{"formula": "HfO2", "sg": "Pca21", "case": "La on Hf's site next to Ta on Hf's site, charge -3, spin 1/2, about C1 symmetry, nucleus: O with 1 Ta at 2.00 Å, 1 Hf at 2.04 Å and 1 La at 2.45 Å, 2.0 Å from the atom with the most spin", "xc": "HSE06", "remark": "the electron may be partly the host's own", "isotropic ¹⁷O HFCC [MHz]": -1.24, "uniaxial hyperfine constant b of the oxygen-17 nucleus (A∥ = a + 2b) [MHz]": -6.75, "nuclear quadrupole coupling constant of ¹⁷O [MHz]": 2.06, "electric field gradient asymmetry parameter": 0.37, "net spin within the atom's Voronoi cell [electrons]": 0.060, "integrated p spin density inside the atomic PAW sphere [electrons]": 0.022}
{"formula": "alpha-Al2O3", "sg": "R-3c", "case": "Ga on Al's site next to Ga on Al's site, charge -1, spin 1/2, about C1 symmetry, nucleus: O with 3 Al at 1.81 to 1.92 Å and 1 Ga at 2.00 Å, 2.0 Å from the atom with the most spin", "xc": "PBEsol on HSE06 geometries", "remark": "this charge is never the stable one", "isotropic ¹⁷O HFCC [MHz]": -149, "uniaxial hyperfine constant b of the oxygen-17 nucleus (A∥ = a + 2b) [MHz]": -14.1, "nuclear quadrupole coupling constant of ¹⁷O [MHz]": 1.79, "net spin within the atom's Voronoi cell [electrons]": 0.099}
{"formula": "rutile SnO2", "sg": "P4_2/mnm", "case": "nitrogen–nitrogen complex (NO–NO), charge -1, spin 1/2, about Cs symmetry, nucleus: O with 3 Sn at 2.06 to 2.07 Å, 2.95 Å from the atom with the most spin, mean of 2 alike", "xc": "DD-PBE0 on HSE06 geometries", "isotropic ¹⁷O HFCC [MHz]": -2.61, "uniaxial hyperfine constant b of the oxygen-17 nucleus (A∥ = a + 2b) [MHz]": -2.34, "nuclear quadrupole coupling constant of ¹⁷O [MHz]": 6.53, "net spin within the atom's Voronoi cell [electrons]": 0.012}
{"formula": "bixbyite Y2O3", "case": "oxygen–aluminum complex (O_i–Al_Y), charge +1, spin 1/2, on the Y site with 6 O at a mean 2.28 Å, about C1 symmetry, nucleus: O with 1 O at 1.44 Å, 1 Al at 1.92 Å and 2 Y at 2.51 to 2.67 Å, part of the defect, 2.52 Å from the atom with the most spin", "xc": "DD-PBE0 on HSE06 geometries", "remark": "this charge is never the stable one", "isotropic ¹⁷O HFCC [MHz]": -24.2, "uniaxial hyperfine constant b of the oxygen-17 nucleus (A∥ = a + 2b) [MHz]": -20.7, "nuclear quadrupole coupling constant of ¹⁷O [MHz]": -17.7, "net spin within the atom's Voronoi cell [electrons]": 0.108}
{"formula": "low quartz (SiO2)", "case": "bismuth replacing silicon (BiSi), charge 0, spin 1/2, about C1 symmetry, nucleus: O with 1 Si at 1.61 Å and 1 Bi at 2.02 Å, 3.38 Å from the atom with the most spin", "xc": "DD-PBE0 on HSE06 geometries", "isotropic ¹⁷O HFCC [MHz]": -56.5, "uniaxial hyperfine constant b of the oxygen-17 nucleus (A∥ = a + 2b) [MHz]": -18.6, "nuclear quadrupole coupling constant of ¹⁷O [MHz]": -6.01, "net spin within the atom's Voronoi cell [electrons]": 0.098}
{"formula": "monoclinic Ga2O3", "case": "zinc–tin complex (ZnGa–SnGa), charge +1, spin 1/2, on the Ga site with 4 O at a mean 1.84 Å and the Ga site with 6 O at a mean 2.00 Å, about Cs symmetry, nucleus: O with 3 Ga at 1.84 to 1.92 Å, 2.78 Å from the atom with the most spin, mean of 2 alike", "xc": "DD-PBE0 on HSE06 geometries", "isotropic ¹⁷O HFCC [MHz]": -2.71, "uniaxial hyperfine constant b of the oxygen-17 nucleus (A∥ = a + 2b) [MHz]": -3.86, "nuclear quadrupole coupling constant of ¹⁷O [MHz]": 6.84, "net spin within the atom's Voronoi cell [electrons]": 0.019}
{"formula": "baddeleyite (ZrO2)", "case": "hydrogen–yttrium complex (H_i–Y_Zr), charge +1, spin 1/2, about C1 symmetry, nucleus: O with 2 Zr at 2.08 to 2.13 Å, 1 O at 2.31 Å and 1 Y at 2.47 Å, with the most spin", "xc": "HSE06", "remark": "a lower, rearranged state exists", "isotropic ¹⁷O HFCC [MHz]": -56.6, "uniaxial hyperfine constant b of the oxygen-17 nucleus (A∥ = a + 2b) [MHz]": -82.5, "nuclear quadrupole coupling constant of ¹⁷O [MHz]": -9.49, "electric field gradient asymmetry parameter": 0.32, "net spin within the atom's Voronoi cell [electrons]": 0.531, "s-orbital spin population in the atom's PAW sphere [electrons]": 0.011}
{"formula": "rutile GeO2", "sg": "P4_2/mnm", "case": "fluorine–arsenic complex (FO–AsGe), charge +1, spin 1/2, about Cs symmetry, nucleus: O with 2 Ge at 1.86 to 1.93 Å and 1 As at 1.90 Å, 1.9 Å from the atom with the most spin", "xc": "PBEsol on HSE06 geometries", "remark": "this charge is never the stable one", "isotropic ¹⁷O HFCC [MHz]": -81.7, "uniaxial hyperfine constant b of the oxygen-17 nucleus (A∥ = a + 2b) [MHz]": -16.8, "nuclear quadrupole coupling constant of ¹⁷O [MHz]": 8.23, "net spin within the atom's Voronoi cell [electrons]": 0.106}
{"formula": "hafnon (HfSiO4)", "case": "manganese replacing hafnium (MnHf), charge -2, spin 5/2, about D2d symmetry, nucleus: O with 1 Si at 1.63 Å and 2 Hf at 2.07 to 2.33 Å, 4.57 Å from the atom with the most spin, mean of 4 alike", "xc": "PBEsol on HSE06 geometries", "isotropic ¹⁷O HFCC [MHz]": -0.60, "uniaxial hyperfine constant b of the oxygen-17 nucleus (A∥ = a + 2b) [MHz]": -0.15, "nuclear quadrupole coupling constant of ¹⁷O [MHz]": -2.56, "net spin within the atom's Voronoi cell [electrons]": 0.003}
{"formula": "rutile TiO2", "sg": "P4_2/mnm", "case": "osmium replacing titanium (OsTi), charge 0, spin 1, about D2h symmetry, nucleus: O with 2 Ti at 1.90 to 1.97 Å and 1 Os at 2.01 Å, 2.01 Å from the atom with the most spin, mean of 4 alike", "xc": "DD-PBE0 on HSE06 geometries", "isotropic ¹⁷O HFCC [MHz]": -1.31, "uniaxial hyperfine constant b of the oxygen-17 nucleus (A∥ = a + 2b) [MHz]": -4.31, "nuclear quadrupole coupling constant of ¹⁷O [MHz]": -3.80, "net spin within the atom's Voronoi cell [electrons]": 0.057}
{"formula": "tetragonal ZrSiO4", "sg": "I4_1/amd", "case": "hydrogen–vacancy complex (H_i–Vac_O), charge 0, spin 1/2, about Cs symmetry, nucleus: O with 1 Si at 1.63 Å and 2 Zr at 2.09 to 2.27 Å, 5.83 Å from the atom with the most spin", "xc": "HSE06", "remark": "this charge is never the stable one", "isotropic ¹⁷O HFCC [MHz]": -9.94, "uniaxial hyperfine constant b of the oxygen-17 nucleus (A∥ = a + 2b) [MHz]": -0.63, "nuclear quadrupole coupling constant of ¹⁷O [MHz]": -2.98, "electric field gradient asymmetry parameter": 0.70, "net spin within the atom's Voronoi cell [electrons]": 0.007, "s-orbital spin population in the atom's PAW sphere [electrons]": 0.001}
{"formula": "cubic MgO", "sg": "Fm-3m", "case": "vacancy–titanium complex (VMg–TiMg), charge -1, spin 1/2, about Cs symmetry, nucleus: O with 5 Mg at 2.10 to 2.13 Å and 1 Ti at 2.17 Å, 2.17 Å from the atom with the most spin", "xc": "HSE06", "isotropic ¹⁷O HFCC [MHz]": 1.05, "uniaxial hyperfine constant b of the oxygen-17 nucleus (A∥ = a + 2b) [MHz]": -2.32, "nuclear quadrupole coupling constant of ¹⁷O [MHz]": -0.75, "electric field gradient asymmetry parameter": 0.05, "net spin within the atom's Voronoi cell [electrons]": 0.017, "integrated p spin density inside the atomic PAW sphere [electrons]": 0.004}
{"formula": "HfZrO4", "sg": "Pc", "case": "nitrogen–aluminum complex (NO–AlHf), polar orthorhombic phase, Hf and Zr in alternate (001) planes, charge -1, spin 1/2, on the O site with 2 Hf and 1 Zr at a mean 2.11 Å, about C1 symmetry, nucleus: O with 1 Hf at 2.02 Å and 2 Zr at 2.02 to 2.12 Å, 2.9 Å from the atom with the most spin", "xc": "r2SCAN on HSE06 geometries", "remark": "this charge is never the stable one; in a test radical the isotropic part was over 25% off the all-electron value", "isotropic ¹⁷O HFCC [MHz]": -8.06, "uniaxial hyperfine constant b of the oxygen-17 nucleus (A∥ = a + 2b) [MHz]": -2.98}
{"formula": "tetragonal SrTiO3", "sg": "I4/mcm", "case": "Pt on Ti's site, charge -1, spin 1/2, about C1 symmetry, nucleus: O with 1 Ti at 1.92 Å, 1 Pt at 2.00 Å and 4 Sr at 2.62 to 2.90 Å, 2.0 Å from the atom with the most spin", "xc": "HSE06", "remark": "some of the distortion may be the host's own", "isotropic ¹⁷O HFCC [MHz]": -12.3, "uniaxial hyperfine constant b of the oxygen-17 nucleus (A∥ = a + 2b) [MHz]": -1.83, "nuclear quadrupole coupling constant of ¹⁷O [MHz]": -6.02, "electric field gradient asymmetry parameter": 0.04, "net spin within the atom's Voronoi cell [electrons]": 0.009, "s-orbital spin population in the atom's PAW sphere [electrons]": 0.001}
{"formula": "bixbyite In2O3", "case": "oxygen–hafnium complex (O_i–Hf_In), charge 0, spin 1/2, on the In site with 6 O at a mean 2.19 Å, about C1 symmetry, nucleus: O with 3 In at 2.11 to 2.23 Å and 1 Hf at 2.16 Å, 2.49 Å from the atom with the most spin", "xc": "PBEsol on HSE06 geometries", "remark": "this charge is never the stable one", "isotropic ¹⁷O HFCC [MHz]": -7.18, "uniaxial hyperfine constant b of the oxygen-17 nucleus (A∥ = a + 2b) [MHz]": -5.45, "nuclear quadrupole coupling constant of ¹⁷O [MHz]": -1.00, "net spin within the atom's Voronoi cell [electrons]": 0.031}
{"formula": "hexagonal La2O3", "case": "chromium replacing lanthanum (CrLa), charge -1, spin 2, about C1 symmetry, nucleus: O with 1 Cr at 2.11 Å and 5 La at 2.67 to 2.97 Å, 2.11 Å from the atom with the most spin", "xc": "DD-PBE0 on HSE06 geometries", "isotropic ¹⁷O HFCC [MHz]": 0.86, "uniaxial hyperfine constant b of the oxygen-17 nucleus (A∥ = a + 2b) [MHz]": 1.35, "nuclear quadrupole coupling constant of ¹⁷O [MHz]": -1.96, "net spin within the atom's Voronoi cell [electrons]": 0.031}